Calculated properties

interstitial H near the interface of SiO2 on Si(001) under 1.5% biaxial tension (on the a-SiO2 side, 0.4 Å from interface 1, bonds: 1 Si at charge +1, 1 H at charge -1) was studied in TASK (remark: one site in one model; shallow levels aren't counted; includes a wider rearrangement of the stack; the defect moves or rebonds away from this site; its depth differs with its charge), where its thermodynamically stable charge state with the Fermi level at the Si valence band maximum equals 1 e and its thermodynamically stable charge state for EF at the Si CBM equals -1 e.

interstitial H near the Si3N4/Si(001) interface (bonded to 1 N (charge +1) or 2 Si (charge -1), 0.5 Å into Si from interface 1) was studied in TASK (remark: one site in one model; shallow levels aren't counted), where its thermodynamically stable charge state with the Fermi level at the Si valence band maximum equals 1 e and its thermodynamically stable charge state for EF at the Si CBM equals -1 e.

an O vacancy near the interface of a HfO2 and SiO2 bilayer on Si(001), HfO2 outermost (in HfO2 (amorphous), distance 2.7 Å to the first SiO2–HfO2 boundary, interface 2, site with 3-fold hafnium coordination) was studied in TASK (remark: one site in one model; shallow levels aren't counted; a lower structure may be missing), where its thermodynamically stable charge state with the Fermi level at the Si valence band maximum equals 2 e and its thermodynamically stable charge state for EF at the Si CBM equals 0.00 e.

a Si dangling bond (backed by three Si) near the interface of Hf0.5Zr0.5O2/SiO2 on Si(001) (0.6 Å into the Si from interface 1, the upper (001) face of Si against SiO2) was studied in HISS (remark: one site in one model; shallow levels aren't counted), where its thermodynamically stable charge state with the Fermi level at the Si valence band maximum equals 1 e and its thermodynamically stable charge state for EF at the Si CBM equals -1 e.